Within optB88-vdW//rev-vdW-DF2, Ru(CO)5 adsorbed on Ru(0001) with an H precoverage of 10.1 nm⁻² (periodic surface cell of 1.59 square nanometres) (remark: the same calculation in rev-vdW-DF2 missed its lab check on clean surfaces; a ligand is bound by another atom than usual; an adsorbed state may be short-lived; it may split as it lands; the search may have missed a lower arrangement of the layer) is found to have an adsorption energy (negative values indicate binding) of -3.62 eV. Within RPA+rSE@PBEsol//r2SCAN+rVV10, SiMe3Cl adsorbed on bare Si(100), with buckled dimers (p(2×2)) (molecular adsorption, coverage 0.85 nm⁻²) (remark: not checked against measurements; at best metastable, as a reacted form is lower in r2SCAN+rVV10) is found to have an E_ads (negative for stable adsorption) of -0.59 eV. atomic Cl adsorbed on Si-terminated CoSi2(111) precovered with 16.1 Si per nm² (periodic surface cell of 1.12 square nanometres) was studied in r2SCAN+rVV10//rev-vdW-DF2 (remark: the same calculation in rev-vdW-DF2 missed its lab check on clean surfaces), where its adsorption energy (negative values indicate binding) equals -3.67 eV and its ΔE_ads relative to the clean surface (positive = weaker adsorption) equals -0.30 eV. N2H4 adsorbed on α-quartz SiO2(0001) with 9.7 geminal silanols per nm² (coverage 0.70 per nm², intact) was studied in rev-vdW-DF2//r2SCAN+rVV10 (remark: the same calculation in r2SCAN+rVV10 missed its lab check), where its E_ads (negative for stable adsorption) equals -0.68 eV. Within rev-vdW-DF2, Si2H6 adsorbed on the Si-terminated TiSi(210) surface (b < c < a) (remark: this method missed its lab check; an adsorbate has partly split) is found to have an adsorption energy (negative values indicate binding) of -1.93 eV and a reaction energy of formation from gaseous SiH4 and gaseous H2 of -1.82 eV. SiH3N(C(CH3)(NCH3))(CH3) adsorbed on Si-terminated IrSi(011) (axes b < a < c) was studied in optB88-vdW//rev-vdW-DF2 (remark: the same calculation in rev-vdW-DF2 missed its lab check; some starts fell apart, so it may be short-lived), where its adsorption energy (negative values indicate binding) equals -1.81 eV and its E_form using CH4, NH3, SiH4 and H2 gases as references equals 2.37 eV. Within ωB97M-V//r2SCAN+rVV10, CO2 on the monoclinic HfO2(-111) facet, hydroxylated with 2.3 terminal and 2.3 bridging OH per nm² and carrying 2.3 H2O per nm² (molecular adsorption, coverage 0.76 nm⁻²) (remark: not checked against measurements) is found to have an E_ads (negative for stable adsorption) of -0.79 eV. Within rev-vdW-DF2, SiHF3 adsorbed on Mo(321) (remark: this method missed its lab check; some starts fell apart, so it may be short-lived) is found to have an adsorption energy (negative values indicate binding) of -0.37 eV and a reaction energy to form it from the gases HF, SiH4 and H2 of -4.28 eV. Within RPBE-D3//r2SCAN+rVV10, AlMe2Cl adsorbed on fluorinated anatase TiO2(001), with 4.7 terminal F per nm² (molecular adsorption, coverage 0.78 nm⁻²) (remark: not checked against measurements; the real surface's reconstruction is left out; counts from the monomer, though the vapour can be largely dimers) is found to have an E_ads (negative for stable adsorption) of -1.15 eV. NF3 adsorbed on bare Pt(111) (coverage 0.94 per nm², intact) was studied in r2SCAN+rVV10 (remark: this method missed its lab check; at best metastable, as a reacted form is lower in r2SCAN+rVV10), where its E_ads (negative for stable adsorption) equals -0.34 eV. atomic O on the Cl-terminated Ge(111) surface, with every outermost Ge atom capped by one Cl (adsorbate surface density 0.80 × 10¹⁸ m⁻²) was studied in ωB97M-V//r2SCAN+rVV10 (remark: not checked against measurements; a bond of the surface opens), where its E_ads (negative for stable adsorption) equals -4.34 eV and its adsorption energy with respect to 1/2 O2(g) equals -1.66 eV. Within r2SCAN+rVV10//rev-vdW-DF2, CH3C(CH2)CH3 adsorbed on Ir(111) (remark: the same calculation in rev-vdW-DF2 missed its lab check) is found to have an adsorption energy (negative values indicate binding) of -1.56 eV and a reaction energy of formation from gaseous CH4 and gaseous H2 of 2.14 eV. TiCl4 adsorbate on a bare m-ZrO2(001) slab (molecular adsorption, coverage 0.93 nm⁻²) was studied in rev-vdW-DF2//r2SCAN+rVV10 (remark: not checked against measurements; the surface is metastable, as it has a lower form; at best metastable, as a reacted form is lower in r2SCAN+rVV10), where its E_ads (negative for stable adsorption) equals -2.48 eV. dicobalt hexacarbonyl tert-butylacetylene adsorbed on β-Si3N4(0001) with 6.0 NH2 and 6.0 NH per nm² (molecular adsorption, coverage 0.67 nm⁻²) was studied in ωB97M-V//r2SCAN+rVV10 (remark: not checked against measurements), where its E_ads (negative for stable adsorption) equals -0.92 eV. Within optB88-vdW//rev-vdW-DF2, adsorbed TiF3 on Al-terminated Al3Ti(110) (remark: the same calculation in rev-vdW-DF2 missed its lab check) is found to have an adsorption energy (negative values indicate binding) of -2.55 eV and a formation energy referenced to solid Ti and gas-phase HF and H2 of -6.01 eV. Within vdW-DF2, MoO2Cl2/Cu(100), clean surface (molecular adsorption, coverage 0.99 nm⁻²) (remark: the same calculation in r2SCAN+rVV10 missed its lab check; at best metastable, as a reacted form is lower in r2SCAN+rVV10) is found to have an E_ads (negative for stable adsorption) of -0.85 eV. C2H4 on the rutile SnO2(110) facet, hydroxylated with 4.7 terminal and 4.7 bridging OH per nm² (molecular adsorption, coverage 0.78 nm⁻²) was studied in rev-vdW-DF2//r2SCAN+rVV10 (remark: not checked against measurements; depends on the slab's thickness), where its E_ads (negative for stable adsorption) equals -0.26 eV. Sc(acac)3 adsorbed on Al/Sc-terminated Al3Sc(111) (acac: acetylacetonate) was studied in rev-vdW-DF2 (remark: this method missed its lab check), where its adsorption energy (negative values indicate binding) equals -2.92 eV and its E_f (vs. Sc(s), CH4(g), H2O(g), H2(g)) equals 7.16 eV. trimethyl(pyrrolidino)silane adsorbed on diamond(100)-(2×1), with one H on each dimer atom (coverage 0.99 per nm², intact) was studied in HSE06-D3//r2SCAN+rVV10 (remark: not checked against measurements), where its E_ads (negative for stable adsorption) equals -0.65 eV. Within ωB97M-V//r2SCAN+rVV10, SiCl4 adsorbate on 4H-SiC(0001) with a complete Si–OH termination layer (molecular adsorption, coverage 1.02 nm⁻²) (remark: not checked against measurements; an idealized termination) is found to have an E_ads (negative for stable adsorption) of -0.42 eV. acetone adsorbed on bare NiSi(010), in the setting Pnma, whose b is the shortest axis (molecular adsorption, coverage 0.89 nm⁻²) was studied in rev-vdW-DF2 (remark: not checked against measurements; the thin slab distorts; the surface is metastable, as it has a lower form), where its E_ads (negative for stable adsorption) equals -2.09 eV. HNMe2 adsorbed on TiN(111), with a full layer of NH in the places of the next N (molecular adsorption, coverage 1.08 nm⁻²) was studied in vdW-DF2 (remark: not checked against measurements; an idealized termination), where its E_ads (negative for stable adsorption) equals -0.35 eV. Within RPBE, MeOH adsorbed on bare β-Mo2N(001) (coverage 0.69 per nm², intact) (remark: the same calculation in r2SCAN+rVV10 missed its lab check; the surface is metastable, as it has a lower form) is found to have an E_ads (negative for stable adsorption) of -0.35 eV. borazine adsorbed on hydroxylated α-Al2O3(0001), with 15.3 bridging OH per nm² (coverage 0.73 per nm², intact) was studied in r2SCAN+rVV10 (remark: not checked against measurements), where its E_ads (negative for stable adsorption) equals -0.55 eV. SiCl4 adsorbed on bare Nb(110) (coverage 0.81 per nm², intact) was studied in vdW-DF2 (remark: the same calculation in r2SCAN+rVV10 missed its lab check; at best metastable, as a reacted form is lower in r2SCAN+rVV10), where its E_ads (negative for stable adsorption) equals -0.35 eV. Within r2SCAN+rVV10, SiH2Cl2 adsorbed on hydroxylated β-Ga2O3(010), with 5.8 terminal OH and 5.8 bridging OH per nm² (coverage 0.73 per nm², intact) (remark: not checked against measurements; at best metastable, as a reacted form is lower in r2SCAN+rVV10; a bond of the surface opens) is found to have an E_ads (negative for stable adsorption) of -1.03 eV. Within ωB97M-V//r2SCAN+rVV10, TaCl5 adsorbed on a freestanding MoS2 monolayer with one S vacancy per 16 top-layer S sites (molecular adsorption, coverage 0.72 nm⁻²) (remark: not checked against measurements) is found to have an E_ads (negative for stable adsorption) of -0.72 eV. CHCOH/Rh(111) was studied in rev-vdW-DF2 (remark: this method missed its lab check), where its adsorption energy (negative values indicate binding) equals -3.49 eV and its reaction energy to form it from the gases CH4, H2O and H2 equals 2.01 eV. Mo(N(CH3)2)4 adsorbed on Si-terminated tetragonal MoSi2(112) was studied in RPBE//rev-vdW-DF2 (remark: the same calculation in rev-vdW-DF2 missed its lab check; some starts fell apart, so it may be short-lived), where its adsorption energy (negative values indicate binding) equals 0.24 eV and its E_f (vs. Mo(s), CH4(g), NH3(g), H2(g)) equals 11.18 eV. Within rev-vdW-DF2, BHF2 adsorbed on W(110) (remark: this method missed its lab check) is found to have an adsorption energy (negative values indicate binding) of -1.22 eV and a reaction energy to form it from the gases HF, BH3 and H2 of -4.18 eV. Within RPBE//rev-vdW-DF2, Ru(dmbd)(CO)3 adsorbed on Ru/Si-terminated CsCl-type RuSi(110) (dmbd: 2,3-dimethylbutadiene) (remark: the same calculation in rev-vdW-DF2 missed its lab check) is found to have an adsorption energy (negative values indicate binding) of 0.55 eV and an E_f (vs. Ru(s), CH4(g), H2O(g), H2(g)) of 12.74 eV. H(ads) on bare GaP(110), atomic adsorption (adsorbate surface density 0.80 × 10¹⁸ m⁻²) was studied in HSE06-D3//r2SCAN+rVV10 (remark: the same calculation in r2SCAN+rVV10 missed its lab check; the program warned about an electronic state; the gap nearly closes, so it's sensitive to the cell and method), where its E_ads (negative for stable adsorption) equals -1.65 eV and its adsorption energy with respect to 1/2 H2(g) equals 0.61 eV.